Computed values

When ordered AlP0.5Sb0.5 (I-42d) is calculated with RS-DDH, the calculated widest gap near the Fermi level is 1.800 eV and the calculated gap between filled and empty levels is 1.800 eV. We ran MVS on neutral antisite Cd on the Zn sublattice (Cd_Zn) (site 2 of 2) in CdSnZn2O4 (Pm) (32-atom supercell) (remark: doubtful: a label or description may not fit the structure that was computed) and found that its calculated widest gap near the Fermi level is 0.805 eV and its calculated gap between filled and empty levels is 0.805 eV. We ran DD-RSH-CAM on Ge substituting for P (site 1 of 2) in NaP2SbS6 (P21) (1 in 8) and found that its calculated widest gap near the Fermi level is 2.041 eV, its calculated gap between filled and empty levels is 1.448 eV, its net spin moment of the cell is 1 μB and its largest spin moment on one atom is 0.144 μB. When MgAlNO (Pca21) is calculated with AM05, the calculated widest gap near the Fermi level is 3.011 eV and the calculated gap between filled and empty levels is 3.011 eV.